Computed values

## KHfH$_2$Cl$_8$ in P$\bar{1}$
r2SCAN+rVV10 results
formation energy: -1.5 eV per atom

## Hf$_3$Mn$_2$Au in P4/mmm
r²SCAN results
states at the Fermi level: 1.03 per eV per atom

## Tl2CuCrS4 in Fddd
r²SCAN results
sizes of spin moments (with spin-orbit coupling, Cr): 1.24 μB
net spin moment (with spin-orbit coupling): 1.00 μB per formula unit

## TbNiIn$_2$ in Cmcm
r²SCAN results
width of hyperbolic range: 0.00 eV
mean interband ε2 from 800 to 2500 nm: 30

## RbLiNd$_2$S$_4$ in Cmcm
r2SCAN+rVV10 results
remark: 4f levels left out
energy above hull: 0.0 meV/atom
density: 4.11 g/cm³

## FeRh$_4$CuIn$_2$ in P4/mmm
r²SCAN results
bulk modulus: 189 GPa

## Cu$_4$Te$_3$S in Pmn2$_1$
r²SCAN results
resistivity times mean free path along worst axis: 18.3 ×10⁻¹⁶ Ω m²

## LiInSn$_2$Br$_6$ in R3
r2SCAN+rVV10 results
hole mass (in the ab plane): 0.46 m_e
hole mass (along c): 0.47 m_e

## Nb$_2$CoAu in P4/mmm
r²SCAN results
mean Bader basin volume (Nb): 14.6 Å³
mean Bader basin volume (Co): 13.9 Å³
mean Bader basin volume (Au): 20.2 Å³

## K6PuO6 in R-3
HSE results
calculated band gap: 2.7 eV

## CaSbF5 in C2/c
r2SCAN shifted to the HSE06 gap results
onset of direct absorption at 1 per μm: 5.84 eV
calculated onset above band gap: 0.00 eV
onset of direct absorption at 10 per μm: 5.94 eV
direct absorption at 589 nm: 0.00 per μm
efficiency of an ideal solar cell 0.5 μm thick by direct absorption: 0.0 %

## C$_4$H$_{12}$Cl$_4$FeP in P6$_3$mc
r2SCAN+rVV10 shifted to the HSE06 gap results
refractive index at long wavelengths: 1.64
electronic permittivity: 2.70
refractive index at 589 nm: 1.67
birefringence at long wavelengths: 0.003
birefringence at 589 nm: 0.004
Abbe number: 27

## La$_2$RhZnIn in P2$_1$/m
r²SCAN results
width of hyperbolic range: 0.00 eV
mean interband ε2 from 800 to 2500 nm: 40

## La$_2$AuIn$_8$ in P4/mmm
r²SCAN results
elastic constant (C11): 99.0 GPa
elastic constant (C12): 32.8 GPa
elastic constant (C13): 41.6 GPa
elastic constant (C33): 95.1 GPa
elastic constant (C44): 22.5 GPa
elastic constant (C66): 29.7 GPa

## Gd$_2$Ni$_2$Sn in Cmmm
r²SCAN results
formation energy: -0.5 eV per atom

## Sr$_2$MgPt$_4$Si$_3$ in P$\bar{4}$m2
r²SCAN results
field gradient Vzz (Sr): 2.90 ×10²¹ V/m²
field gradient's asymmetry (Sr): 0.66
quadrupole coupling size (Sr): 21.4 MHz
highest NQR line (Sr): 3.44 MHz
field gradient Vzz (Mg): 1.09 ×10²¹ V/m²
field gradient's asymmetry (Mg): 0.00